With RPBE//rev-vdW-DF2, we obtain for CO/Ni2Al3(10-11) adlayer system with Al termination (slab area 1.21 × 10⁻¹⁴ cm² per cell) (remark: not checked against measurements; lies above a mixture of thinner and denser layers in rev-vdW-DF2) a coverage-averaged adsorption energy at 8.3/nm², per adsorbate, negative when stable of -0.48 eV.
With optB88-vdW//rev-vdW-DF2, we obtain for an adlayer of NH3 on Al/Cu-terminated η2-CuAl(001) (axes b < c < a) (1.23 nm² cell) (remark: not checked against measurements) a coverage-averaged adsorption energy at 0.8/nm², per adsorbate, negative when stable of -1.16 eV, a coverage-averaged adsorption energy at 4.1/nm², per adsorbate, negative when stable of -0.95 eV, a coverage-averaged adsorption energy at 5.7/nm², per adsorbate, negative when stable of -0.78 eV and a coverage-averaged adsorption energy at 6.5/nm², per adsorbate, negative when stable of -0.69 eV.